Simulation summary

formula	symmetry	system	functional	remark	result
ilmenite-type MgGeO3	-	ion: O, by: vacancy, directions: 3	r²SCAN (on a learned potential's structures, which DFT didn't relax again where its forces were small, with any size correction from that potential's own relaxations)	-	3D O vacancy migration barrier 1.95 eV
ScZrRu2(1 1 0)	Fm-3m, cubic	-	BEEF-vdW, on RPBE's structures	-	E_ads of CO (BEEF-vdW) -2.24 eV
V2BN	Cmcm	-	r2SCAN	-	largest atomic magnetic moment 0.51 μB; saturation magnetic polarisation Js 0.00 T; abs(P(EF)) 0.00 %; energy of the lowest non-ferromagnetic order relative to the ferromagnetic state -5 meV per magnetic atom
Mg7In8MoF40	P-1, triclinic	-	r2SCAN	-	bulk modulus B 83 GPa
BiSc7In24S48	R3, rhombohedral	-	HSE06	-	heat of formation -0.94 eV atom⁻¹
SrCa3V12O32	C2/m	-	HSE06	-	calculated band gap 2.43 eV
TaCoB	P-62m, hexagonal	-	r2SCAN	-	Wulff-averaged surface energy 3.295 J/m2; flatness of the Wulff construction 1.04; elongation of the Wulff shape 1; sphericity of the Wulff shape 0.96; energy of formation of a 5 nm nanocrystal -0.333 eV atom⁻¹
BaSr3	Pm-3m, cubic	-	r2SCAN	-	elongation of the Wulff shape 1; flatness of the Wulff construction 1; Wulff-averaged surface energy 0.319 J/m2; energy of formation of a 5 nm nanocrystal 0.167 eV atom⁻¹
SrCeO3	Pnma	(100) surface	r2SCAN	-	γ_surf 0.97 J/m2
CaTi(BO3)2	R-3, rhombohedral	-	r2SCAN	-	density 3.27 g/cm3; energy above the convex hull of competing phases 7 meV per atom; cohesion energy 6.66 eV atom⁻¹
Sr2AlGe3	Pnma, orthorhombic	-	PBEsol	-	density 4.67 g/cm3; energy above the convex hull of competing phases 13 meV per atom; DOS(EF) 0.27 per eV per atom
Bi3RuNb12O36	P1	-	r2SCAN	-	heat of formation -2.54 eV atom⁻¹
CrGeS3	R-3, rhombohedral	-	r²SCAN+rVV10	-	E_exf per unit area 20.4 meV/Å^2; exfoliation energy without dispersion correction 4.65 meV/Å^2
K2CuP	Cmcm, orthorhombic	-	r²SCAN+rVV10	-	total magnetic moment per atom 0.00 Bohr magnetons per atom
Zr5Sn3N	P63/mcm	(11-22) surface	the study of a molecule's splitting in DFT (r²SCAN, on a path from the gas that only a learned potential relaxed)	on (11−22)	r2SCAN activation energy for H2 dissociation from the gas phase 0 eV
Sr3Bi2Se6	Cmcm, orthorhombic	-	r2SCAN	-	bulk modulus B 46 GPa
Cs2PtSe2	Immm	-	G0W0 with spin-orbit coupling	-	calculated band gap 2.33 eV
LiNiCu2	Cmmm, orthorhombic	-	r2SCAN	-	total magnetic moment per atom 0.00 Bohr magnetons per atom
K2CoO4	Pnma, orthorhombic	-	r2SCAN	-	total magnetic moment per atom 0.00 Bohr magnetons per atom
CaAl2Si2-type BaCd2As2	-	-	a search for surface states (r²SCAN+rVV10)	-	calculated in-gap extent of unoccupied surface states below the bulk CBM 0.00 eV; calculated in-gap extent of occupied surface states above the bulk VBM 0.00 eV; calculated total in-gap energy width of surface states 0.00 eV
Sr3Zr2O7	Ccce, orthorhombic	-	r2SCAN	-	total magnetic moment per atom 0.00 Bohr magnetons per atom
SrMg8Zn15S24	P1	(10-1) surface	r2SCAN	-	γ_surf 0.50 J/m2
NaYSi4	I-4m2	-	r2SCAN	-	atomic volume 19.6 A^3/atom
Cd15Be8NbO24	P1, triclinic	-	r2SCAN	-	calculated band gap 0.00 eV